Computed values

first saddle point on the reaction path for Si–O bond rupture by H₃PO₄ in water-solvated Si(OH)₂F-OSi(OH)₃ (cluster model for SiO₂), 1 further explicit water, etchant at 1 mol/L, associative path; at this point: Si-O forms; ωB97M-V/SMD//B3LYP-D4; Si-O WBO (bond to leaving group) 0.68; intrinsic atomic orbital partial charge on the central silicon atom 1.96 e; IAO partial charge of the leaving oxygen atom -1.02 e; Si-O Wiberg bond order (forming bond) 0.29
intermediate species in Si–O bond rupture through attack of OH⁻ on Si(OH)F₂-OSiH₃ (a molecular model of SiO₂) in aqueous medium, 1 further explicit water, etchant at 1 mol/L, associative path; at this point: adduct; ωB97M-V/SMD//B3LYP-D4; Si-O WBO (bond to leaving group) 0.66; intrinsic atomic orbital partial charge on the central silicon atom 1.95 e; IAO partial charge of the leaving oxygen atom -1.03 e
second transition state in the aqueous cleavage of the Si-O bond of Si(CH3)2-O in the ring Si(CH3)2O(SiH2O) (a cluster model of a low-k organosilicate) by HF, 3 further explicit waters, etchant at 1 mol/L, associative path; at this point: Si-O breaks; ωB97M-V/SMD//B3LYP-D4 (remark: a structure keeps a stray imaginary mode); Si-O WBO (bond to leaving group) 0.26; intrinsic atomic orbital partial charge on the central silicon atom 1.71 e; IAO partial charge of the leaving oxygen atom -1.14 e
second transition state in the aqueous cleavage of the Si-O bond of SiH3-OH by OH⁻, 3 further explicit waters, etchant at 1 mol/L, associative path; at this point: Si-O breaks; ωB97M-V/SMD//B3LYP-D4; Si-O WBO (bond to leaving group) 0.10; intrinsic atomic orbital partial charge on the central silicon atom 1.02 e; IAO partial charge of the leaving oxygen atom -0.95 e
first transition state in the aqueous cleavage of the Si-O bond of Si(OH)3-OH by OH⁻ with N(CH3)4⁺, 3 further explicit waters, etchant at 1 mol/L, its parts already together, associative path; at this point: Si-O forms; ωB97M-V/SMD//B3LYP-D4; Si-O WBO (bond to leaving group) 0.66; intrinsic atomic orbital partial charge on the central silicon atom 1.89 e; IAO partial charge of the leaving oxygen atom -0.94 e; Si-O Wiberg bond order (forming bond) 0.22
the first transition state in the aqueous cleavage of the Si-O bond of Si(OSiH3)F2-OSiH3 (a cluster model of SiO2) by acid hydrolysis with H3O⁺, 2 further explicit waters, etchant at 1 mol/L, associative path; at this point: Si-O forms; ωB97M-V/SMD//B3LYP-D4; Si-O WBO (bond to leaving group) 0.69; intrinsic atomic orbital partial charge on the central silicon atom 2.02 e; IAO partial charge of the leaving oxygen atom -0.99 e; Si-O Wiberg bond order (forming bond) 0.20
second intermediate in the cleavage of the Si–O bond of the SiO₂ cluster model SiF₃-OSiH₃ by HF₂⁻ in aqueous solution, 1 further explicit water, etchant at 1 mol/L, associative path; at this point: adduct; ωB97M-V/SMD//B3LYP-D4; Si-O WBO (bond to leaving group) 0.55; intrinsic atomic orbital partial charge on the central silicon atom 1.98 e; IAO partial charge of the leaving oxygen atom -0.97 e
third transition state (TS3) in the mechanism by which H₃PO₄ breaks the Si–O bond of SiF₃-OSiH₃ (a cluster representing SiO₂) in water, no further explicit waters, etchant at 1 mol/L, associative path; at this point: Si-O breaks; ωB97M-V/SMD//B3LYP-D4; Si-O WBO (bond to leaving group) 0.18; intrinsic atomic orbital partial charge on the central silicon atom 2.11 e; IAO partial charge of the leaving oxygen atom -0.88 e
TS2 for Si–O cleavage in SiF₃-OSiH₃ (SiO₂ cluster model) by F⁻ in water, 2 further explicit waters, etchant at 1 mol/L, associative path; at this point: Si-O forms; ωB97M-V/SMD//B3LYP-D4; Si-O WBO (bond to leaving group) 0.67; intrinsic atomic orbital partial charge on the central silicon atom 2.02 e; IAO partial charge of the leaving oxygen atom -1.03 e; Si-O Wiberg bond order (forming bond) 0.08
third transition state in the aqueous cleavage of the Si-O bond of Si(OH)F2-OH by H2F3⁻, 3 further explicit waters, etchant at 1 mol/L, associative path; at this point: Si-O breaks; ωB97M-V/SMD//B3LYP-D4; Si-O WBO (bond to leaving group) 0.05; intrinsic atomic orbital partial charge on the central silicon atom 2.11 e; IAO partial charge of the leaving oxygen atom -0.84 e
the third transition state in the aqueous cleavage of the Si-O bond of Si(OH)F2-OSiH3 (a cluster model of SiO2) by H3PO4, 1 further explicit water, etchant at 1 mol/L, associative path; at this point: Si-O breaks; ωB97M-V/SMD//B3LYP-D4; Si-O WBO (bond to leaving group) 0.23; intrinsic atomic orbital partial charge on the central silicon atom 2.03 e; IAO partial charge of the leaving oxygen atom -0.86 e
second transition state in the aqueous cleavage of the Si-O bond of Si(CH3)2(OH)-OSi(OH)3 (a cluster model of a low-k organosilicate) by H3PO4 with H3O⁺, 3 further explicit waters, etchant at 1 mol/L, its parts already together, associative path; at this point: Si-O breaks and 2 H transfers; ωB97M-V/SMD//B3LYP-D4; Si-O WBO (bond to leaving group) 0.41; intrinsic atomic orbital partial charge on the central silicon atom 1.66 e; IAO partial charge of the leaving oxygen atom -0.93 e
first intermediate in the aqueous cleavage of the Si-O bond of Si(CH3)2(OH)-OSi(OH)3 (a cluster model of a low-k organosilicate) by H2PO4⁻, 3 further explicit waters, etchant at 1 mol/L, associative path; at this point: adduct; ωB97M-V/SMD//B3LYP-D4; Si-O WBO (bond to leaving group) 0.54; intrinsic atomic orbital partial charge on the central silicon atom 1.67 e; IAO partial charge of the leaving oxygen atom -1.04 e
first transition state in the aqueous cleavage of the Si-O bond of Si(OH)3-OAl(OH)2(H2O) (a cluster model of a silicate of Al) by water (helped by H3PO4), 3 further explicit waters, etchant at 1 mol/L, associative path; at this point: Si-O forms and H transfer; ωB97M-V/SMD//B3LYP-D4; Si-O WBO (bond to leaving group) 0.57; intrinsic atomic orbital partial charge on the central silicon atom 1.89 e; IAO partial charge of the leaving oxygen atom -0.87 e; Si-O Wiberg bond order (forming bond) 0.22
third transition state in the aqueous cleavage of the Si-O bond of Si(C(CH3)3)(OH)2-OSiH3 (a cluster model of a low-k film or a silane's monolayer) by HF, 3 further explicit waters, etchant at 1 mol/L, associative path; at this point: Si-O breaks; ωB97M-V/SMD//B3LYP-D4; Si-O WBO (bond to leaving group) 0.18; intrinsic atomic orbital partial charge on the central silicon atom 1.82 e; IAO partial charge of the leaving oxygen atom -0.87 e
first intermediate in the aqueous cleavage of the Si-O bond of Si(OH)3-OH by water (helped by F⁻), 3 further explicit waters, etchant at 1 mol/L, associative path; at this point: adduct; ωB97M-V/SMD//B3LYP-D4; Si-O WBO (bond to leaving group) 0.66; intrinsic atomic orbital partial charge on the central silicon atom 1.87 e; IAO partial charge of the leaving oxygen atom -0.89 e
the second intermediate in the aqueous cleavage of the Si-O bond of Si(CH3)F2-OSiH3 (a cluster model of a low-k organosilicate) by water (helped by H3PO4), 3 further explicit waters, etchant at 1 mol/L, associative path; at this point: adduct; ωB97M-V/SMD//B3LYP-D4; Si-O WBO (bond to leaving group) 0.46; intrinsic atomic orbital partial charge on the central silicon atom 1.87 e; IAO partial charge of the leaving oxygen atom -0.97 e
second transition state in the aqueous cleavage of the Si-O bond of SiF3-OTi(OH)3 (a cluster model of a silicate of Ti) by HF2⁻, 3 further explicit waters, etchant at 1 mol/L, associative path; at this point: Si-F forms; ωB97M-V/SMD//B3LYP-D4; Si-O WBO (bond to leaving group) 0.64; intrinsic atomic orbital partial charge on the central silicon atom 2.02 e; IAO partial charge of the leaving oxygen atom -0.80 e; Si-F Wiberg bond order (forming bond) 0.08
first intermediate in the aqueous cleavage of the Si-O bond of Si(CH2CH2CF3)(OH)2-OSiH3 (a cluster model of a low-k film or a silane's monolayer) by water (helped by H3PO4), 3 further explicit waters, etchant at 1 mol/L, associative path; at this point: adduct; ωB97M-V/SMD//B3LYP-D4; Si-O WBO (bond to leaving group) 0.55; intrinsic atomic orbital partial charge on the central silicon atom 1.77 e; IAO partial charge of the leaving oxygen atom -0.99 e
TS3, Si-O scission of Si(OSiH₃)(OH)F-OSiH₃ (SiO₂ cluster) by H₃PO₄ + H₃O⁺, aqueous, 3 further explicit waters, etchant at 1 mol/L, its parts already together, associative path; at this point: Si-O breaks; ωB97M-V/SMD//B3LYP-D4; Si-O WBO (bond to leaving group) 0.19; intrinsic atomic orbital partial charge on the central silicon atom 1.97 e; IAO partial charge of the leaving oxygen atom -0.86 e
second intermediate in the aqueous cleavage of the Si-O bond of Si(OH)₂F-OSi(OH)₃ (a cluster model of SiO₂) by water, 6 further explicit waters, in pure water, associative path; at this point: adduct; ωB97M-V/SMD//B3LYP-D4; Si-O WBO (bond to leaving group) 0.56; intrinsic atomic orbital partial charge on the central silicon atom 1.92 e; IAO partial charge of the leaving oxygen atom -1.05 e
second transition state in the aqueous cleavage of the Si-O bond of SiF3-OSiH3 (a cluster model of SiO2) by acetic acid, 3 further explicit waters, etchant at 1 mol/L, associative path; at this point: Si-O forms; ωB97M-V/SMD//B3LYP-D4; Si-O WBO (bond to leaving group) 0.69; intrinsic atomic orbital partial charge on the central silicon atom 2.01 e; IAO partial charge of the leaving oxygen atom -1.03 e; Si-O Wiberg bond order (forming bond) 0.06
third transition state in the aqueous cleavage of the Si-O bond of Si(OH)F2-OH by H3PO4 with H3O⁺, 3 further explicit waters, etchant at 1 mol/L, its parts already together, associative path; at this point: Si-O breaks; ωB97M-V/SMD//B3LYP-D4; Si-O WBO (bond to leaving group) 0.20; intrinsic atomic orbital partial charge on the central silicon atom 2.04 e; IAO partial charge of the leaving oxygen atom -0.74 e
intermediate in the aqueous cleavage of the Si-O bond of Si(OH)3-OH by OH⁻, 1 further explicit water, etchant at 1 mol/L, associative path; at this point: adduct; ωB97M-V/SMD//B3LYP-D4; Si-O WBO (bond to leaving group) 0.53; intrinsic atomic orbital partial charge on the central silicon atom 1.86 e; IAO partial charge of the leaving oxygen atom -0.92 e